Calculated properties

[r2SCAN+U] NH4VP2O7 in P21/c: theoretical band gap = 1.5 eV
[r²SCAN] tetragonal AcRuPN in P4/nmm, #129: volume = 17 Å³ per atom
[r²SCAN] tetragonal RhSn2 in I4/mcm, #140, 119Sn Mössbauer effect: isomer shift against CaSnO3 or SnO2 (Sn) = 2.04 mm/s, quadrupole splitting (Sn) = 0.83 mm/s, field gradient Vzz (Sn) = -9.08 ×10²¹ V/m², field gradient's asymmetry (Sn) = 0.82
[r²SCAN] orthorhombic Ca2CoRh4B4 in Fmmm, #69: formation energy = -0.6 eV per atom
[r2SCAN shifted to the HSE06 gap] rhombohedral barium hexafluorozirconate (BaZrF6) in R-3m, #166: refractive index at long wavelengths = 1.53, electronic permittivity = 2.34, refractive index at 589 nm = 1.54, birefringence at long wavelengths = 0.029, birefringence at 589 nm = 0.030, Abbe number = 84
[r²SCAN] monoclinic La3Pt2Ga4 in C2/m, #12: plasma frequency = 3.07 eV, rms Fermi velocity = 3.52 ×10⁵ m/s, resistivity times mean free path = 20.6 ×10⁻¹⁶ Ω m², lowest plasma frequency = 2.05 eV, highest plasma frequency = 4.03 eV, resistivity times mean free path along best axis = 12.8 ×10⁻¹⁶ Ω m²
[r²SCAN] monoclinic molybdenum(VI) oxide (MoO3) in Pc, #7: bulk over shear modulus = 1.25, longitudinal sound speed = 4.00 km/s, transverse sound speed = 2.49 km/s, mean sound speed = 2.74 km/s, Debye temperature = 342 K, minimum lattice thermal conductivity = 0.88 W/(m K); vs observed: MoO3 (Pnma): Debye temperature 340 K (calorimetric, specific heat)
[r²SCAN] orthorhombic YAgS2 in Pnma, #62: theoretical least direct gap slope with log volume = -1.03 eV, hydrostatic bulk modulus = 60.4 GPa
[r²SCAN] rhombohedral Sr2NiIrZn6 in R-3m, #166: mean interband ε2 from 800 to 2500 nm = 26
[r2SCAN+U shifted to the HSE06 gap] monoclinic Cs2Rb4ZnFeO5 in Cm, #8: theoretical onset above band gap = 0.13 eV, onset of direct absorption at 10 per μm = 3.59 eV, direct absorption at 589 nm = 0.00 per μm, efficiency of an ideal solar cell 0.5 μm thick by direct absorption = 10.0 %
[r²SCAN] orthorhombic LaCeSi3 in Cmcm, #63: formation energy = -0.7 eV per atom
[r²SCAN] YZn2Sn2 in Cmcm: electrons per atom (filled shells, Sn 5p) = 2.9, band centre from the Fermi level (filled shells, Sn 5p) = -2.91 eV